According to r2SCAN+U, by a search for non-collinear orders, TlWO3 (space group I41/a) has a net magnetisation with non-collinear spins allowed of 0.87 μB per formula unit.

At the DFT (r2SCAN) level, Y2Si5 (space group Cmcm) (non-spin-polarized) shows an atomic volume of 20.6 Å3/atom.

At the DFT (r2SCAN) level, YNbF6 (space group C2/m) shows an atomic volume of 14.9 Å3/atom.

In the lab, YbNi3 (R-3m) shows a saturation moment per atom of 0.5 μB. At the DFT (r2SCAN) level, YbNi3 (space group R-3m) (remark: the magnetic order is undecided) shows a total magnetic moment per atom of 0.34 μB per atom.

At the r2SCAN+rVV10 level, BiSnCl5 (space group Cc) shows a total magnetic moment per atom of 0.00 μB per atom.

According to DFT (r2SCAN), the (21-30) surface of HfNbMn4 (space group P63mc) has a work function Φ of 3.98 eV.

At the r2SCAN+rVV10 level, K2HgTe2 (space group I-42d) shows a heat of formation of -0.88 eV/atom.

According to r2SCAN+U, Co2GaF7 (space group C2221) has a calculated density of 4.65 g cm⁻³ and an E_compound − E_competing phases of 21 meV per atom.